{"compound": "BaCaSi(101̄0) surface", "space_group": "P6̄2m, hexagonal", "method": "r2SCAN meta-GGA", "work function φ [eV]": 1.93}
{"compound": "Nb₄V₁₂BeB₉(112) surface", "space_group": "P4/mcc, tetragonal", "method": "r2SCAN meta-GGA", "work function φ [eV]": 4.03}
{"compound": "LiFe₄N₄(110) surface", "space_group": "I4/m, tetragonal", "method": "r2SCAN meta-GGA", "work function φ [eV]": 3.45}
{"compound": "NbNiAs(111) surface", "space_group": "Pnma, orthorhombic", "system": "treated as non-magnetic", "method": "DFT (PBEsol)", "work function φ [eV]": 4.29}
{"compound": "ZnSn2Sb2", "space_group": "Imma", "system": "(015) surface", "method": "r2SCAN+rVV10", "work function φ [eV]": 4.64}
{"compound": "ZrNbFe₄Sn₂(103) surface", "space_group": "P4/mmm, tetragonal", "method": "r2SCAN+rVV10", "work function φ [eV]": 4.01}
{"compound": "MnRu3", "space_group": "Pm-3m", "system": "(221) surface", "method": "r2SCAN meta-GGA", "work function φ [eV]": 4.44}
{"compound": "Mn₂Fe₃Ge₃(001) surface", "space_group": "Cmcm, orthorhombic", "method": "r2SCAN meta-GGA", "work function φ [eV]": 4.14}